Simulation summary

substitutional Mn on the Sc sublattice at the Σ3 (112)[1-10] symmetric tilt boundary in L12 Al3Sc, 1.22 solute atoms per nm² / LDA + Landauer transport (remark: the same calculation in r2SCAN missed its lab check on pure metals' clean boundaries; what a magnetic solute adds depends strongly on the functional; may not be converged) / RA_↑ 3.84 fΩ m² / AR_↓ 3.77 fΩ m²
clean Al(111) single-crystal surface, ordered monolayer of the carboxylic acid C8H8O2 (R-COOH → RCOO* + ½ H2, R = benzyl), 4.84 molecules per nm², 2 per cell / rev-vdW-DF2 (remark: not checked against measurements; a thicker slab binds a little more weakly) / average reaction energy per adsorbate (uncoated surface and gas as reference, negative = favourable) -2.08 eV / area-normalized reaction energy with respect to the uncoated substrate and the vapor (negative values favorable) -10.1 eV/nm²